First-principles data

With transition-state theory on rev-vdW-DF2//r2SCAN+rVV10 (no better than guessing on published processes), we obtain for the initial uptake of (cyclopentadienyl)tris(dimethylamido)hafnium with no inhibitor on bare Cu(111) versus β-Si3N4(0001) with 6.0 Cl and 6.0 NH per nm² (p_precursor = 10 Pa) (remark: this method missed its lab check on sticking probabilities; first steps on ideal surfaces, not a film's selectivity; the limits are for a further step that takes 1 s or no time; this approach missed its lab check on selectivity; uptake on Cu(111) may be too high; uptake on chlorinated Si3N4 may be too high) a lower limit of log10 of the uptake rate on Cu(111) over that on chlorinated Si3N4 (150 °C) of 36.3, a lower limit of log10 of the uptake rate on Cu(111) over that on chlorinated Si3N4 (250 °C) of 30.1, a lower limit of log10 of the uptake rate on Cu(111) over that on chlorinated Si3N4 (350 °C) of 25.9, a upper limit of log10 of the uptake rate on Cu(111) over that on chlorinated Si3N4 (150 °C) of 43.4, a upper limit of log10 of the uptake rate on Cu(111) over that on chlorinated Si3N4 (250 °C) of 35.9 and a upper limit of log10 of the uptake rate on Cu(111) over that on chlorinated Si3N4 (350 °C) of 30.7.